Computed values

According to r2SCAN, YGa2 on a Ga2AsP(001) substrate has an interface energy of 0.27 J m-2.
According to r²SCAN with hybrid band edges, amorphous Zn0.9Si0.1O1.1 on a GaN substrate (remark: a learned potential made the glass) has a valence-band offset (semiconductor minus the insulator) of 0.625 eV.
At the r²SCAN with HSE06 band edges level, TaIr on an O-terminated diamond(111) substrate (remark: this method failed its lab check) shows an n-type barrier height of 3.90 eV and a p-type barrier height of 1.39 eV.
At the r²SCAN+rVV10 level, P6/mmm YSi2(10-11) on Fdd2 Au2O3(010) shows a shortest film–substrate distance of 1.63 Å and a potential step due to the interface dipole of -2.59 eV.
According to r²SCAN with HSE06 band edges, amorphous ZrO2 with a crystalline TaVC2 overlayer, with 4.5 interfacial O atoms per nm² (remark: a learned potential made the glass; doubtful) has a p-type barrier height of 4.031 eV.
According to r²SCAN+rVV10, double-layer MnSe2 has a normal stiffness Kn of 49.1 GPa/nm, a shear stiffness of 15.0 GPa/nm and a spacing between the closest atomic planes of the two layers of 3.112 Å.
At the r²SCAN+rVV10 level, a Fd-3m Bi2Ir2O7(100)/I-42m NiSi3P4(100) stack (remark: this method failed a lab check: work of separation) shows an interface separation energy of 1.91 J m-2.
According to HSE06 + SOC, the Si/Si0.78125Ge0.21875 heterojunction, coherently strained to (001)-oriented Si0.78125Ge0.21875 has a conduction-band offset (second layer minus the first layer) of 0.180 eV, a valence-band offset (first layer minus the second layer) of -0.122 eV, a theoretical energy gap of the first layer of 0.979 eV and a theoretical energy gap of the second layer of 1.037 eV.
According to a dielectric-dependent hybrid + SOC, the Sr0.5Pb0.5SnO3/BaSn0.25Ti0.75O3 heterojunction, coherently strained to (001)-oriented GdScO3 has a valence-band offset (first layer minus the second layer) of 0.537 eV, a theoretical energy gap of the first layer of 3.392 eV and a theoretical energy gap of the second layer of 3.521 eV.
At the r²SCAN+rVV10 with HSE06 band edges level, the P63/mmc GaS(0001)/6H SiC(0001)B interface shows a valence-band offset (film minus the substrate) of -0.97 eV and a conduction-band offset (film minus the substrate) of -1.60 eV.
According to r2SCAN, HfIr3 on an InAlP2(001) substrate has an interface energy of 0.37 J m-2.
At the r2SCAN level, NiSi2 on a 3C-SiC(110) substrate shows an interface energy of 1.88 J m-2.
At the r²SCAN+rVV10 level, an Au(001) coating on TiSi(210) shows a work of interfacial separation per unit area of 2.54 J m-2, a work of adhesion (capped at twice the metal surface energy) of 2.54 J m-2, a contact angle of 35 ° and an interfacial separation of 1.69 Å.
At the r²SCAN+rVV10 level, a Fm-3m CrN(100)/I41/amd TaBO4(100) stack shows an interface separation energy of 1.29 J m-2, a shortest film–substrate distance of 1.97 Å and a potential step due to the interface dipole of -1.26 eV.
According to r2SCAN, amorphous HfO2 with a Zr3Cr overlayer (remark: a learned potential made the glass) has a separated-electrode WF of 3.385 eV and an unrelaxed W_sep of 3.542 J m-2.
At the r²SCAN+rVV10 level, a P63/mmc Zr(0001)/P-6m2 MoC(11-20) stack shows an interface separation energy of 4.73 J m-2, a shortest film–substrate distance of 2.12 Å and a ΔΦ (film relative to the substrate) of 0.03 eV.